Simulation summary

Sr(OH)2·H2O [#7] by r2SCAN+rVV10 -> ρ_calc 3.10 g/cm³, decomposition energy ΔE_d (compound minus competing phases) 29 meV/atom, crystal binding energy relative to isolated atoms 4.13 eV atom⁻¹
LiRuO3 [R-3] by r2SCAN with spin-orbit coupling, self-consistent -> magnetic anisotropy energy density K calculated self-consistently with r²SCAN 3.55 MJ/m³, MCA energy per magnetic atom calculated self-consistently with r²SCAN 1.171 meV
KMnSb2 [#139] by r2SCAN+rVV10 -> calculated E_g 0.00 eV
Cs2BeSiO4 [#36] by r2SCAN+rVV10 -> formation energy -2.66 eV atom⁻¹
V2BO4 [#227] by r2SCAN+U -> cell volume per atom 8.4 A^3/atom
CrMoF5 [#2] by r2SCAN+U -> cell volume per atom 14.7 A^3/atom
NiAs-type TiS by GGA-PBE -> formation energy -1.44 eV atom⁻¹ [experiment: formation enthalpy = -63.4 kcal/mol, or -1.37 eV/atom (298 K)]
ordered Ba0.5Sr1.5NbMoO6 [#85] by r2SCAN meta-GGA -> cell volume per atom 13.2 A^3/atom
Mo2TcO8 [#12] by HSE06+D3 -> net magnetization 0.00 Bohr magnetons per atom
RbCuMnF6 [#115] by r2SCAN+U -> ρ_calc 4.18 g/cm³, decomposition energy ΔE_d (compound minus competing phases) 63 meV/atom, density of states at the Fermi level 0.13 per eV per atom
CeLuPaO6 [P-3m1] by r2SCAN+U -> compression modulus 179 GPa
VMo2C2 [#62] by r2SCAN meta-GGA -> net magnetization 0.00 Bohr magnetons per atom
CoO [#136], transition: Néel by r2SCAN linear response -> Curie-Weiss temperature from linear response -290 K [experiment: CoO (Fm-3m): Curie-Weiss temperature = -330 K (fcc magnetic ion lattice)]
La2MnCrO6 [P21/c] by r2SCAN+U -> net magnetization 0.00 Bohr magnetons per atom
BaDy2NiO5 [#62] by HSE06 hybrid DFT (remark: 4f levels left out) -> HSE06 band gap 3.38 eV
Cs4BiBr3 [#12] by r2SCAN+rVV10 -> wavenumber of the lowest optical phonon at the Γ point 27 1/cm, highest optical phonon frequency for q → 0 including the nonanalytic term 128 1/cm
KCo2P2 [#139] by r2SCAN meta-GGA -> net magnetization 0.00 Bohr magnetons per atom
Fe3CrO6 [#146] by r2SCAN+U -> cell volume per atom 10.0 A^3/atom
CeScPaO6 [#44] by r2SCAN+U -> compression modulus 208 GPa
double perovskite Sr2MgOsO6 by HSE06 hybrid DFT -> calculated E_g 0.85 eV
Na2FeCrS4 [#10] by r2SCAN meta-GGA -> site magnetic moment (max.) 3.85 μ_B, volume magnetization μ_0M 0.00 T, energy gain of the FM state over the most stable alternative spin configuration -59 meV per magnetic atom
Mn3Ni2PdAs3 [#38] by r2SCAN meta-GGA -> net magnetization 0.00 Bohr magnetons per atom
antifluorite Be2C by GGA-PBE -> ρ_calc 2.46 g/cm³, decomposition energy ΔE_d (compound minus competing phases) -234 meV/atom, crystal binding energy relative to isolated atoms 5.34 eV atom⁻¹ [experiment: density = 2.44 g/cm³ (X-ray), cohesive energy = 5.12 eV per atom (cubic, atomization energy from thermochemical data at 298 K)]
KSr2Au3Bi3 [#193] by r2SCAN meta-GGA -> net magnetization 0.00 Bohr magnetons per atom